formula; symmetry; functional; rigidity modulus [GPa]; elastic modulus (E) [GPa]; ν; volumetric mass density [g/cm^3]; B [GPa]; universal anisotropy index A^U
Mo1 S2 Se2 W1; P-6m2; r2SCAN+rVV10; 38.9; 94.5; 0.21; 7.19; 39.8; 5.1
Cu2HgSnSe3S; Cm; r2SCAN; 22.2; 59.5; 0.34; 6.24; 62.5; 0.91
Ir1 Mg4 Pt1 Si2; P-6m2; r2SCAN; 74.9; 184; 0.23; 6.71; 107; 0.27
Ni1 P6 Ru1; C2/m; r2SCAN; 104; 253; 0.22; 4.63; 149; 0.02